First-principles data

1. intergranular diffusion of Re along the Σ5 (310)[001] symmetrical tilt boundary in fcc Rh: GGA-PBEsol (remark: the same calculation in r2SCAN missed its lab check; not relaxed in its magnetic state) segregation energy from its most stable site in bulk Rh (negative if bound) -0.19 eV